Simulation summary

Within r2SCAN, Cu₂YCa (Amm2) is found to have a mean Bader charge (Ca) of 1.30 e, a mean Bader charge (Y) of 1.46 e and a mean Bader charge (Cu) of -1.38 e.
C₁₂H₁₀F₃N₃O (P1̄) was studied in r²SCAN+rVV10, where its elastic constant (C44) equals 8.1 GPa, its elastic constant (C55) equals 3.4 GPa, its elastic constant (C66) equals 5.0 GPa, its elastic constant (C14) equals -0.2 GPa, its elastic constant (C15) equals -1.8 GPa and its elastic constant (C16) equals -0.4 GPa.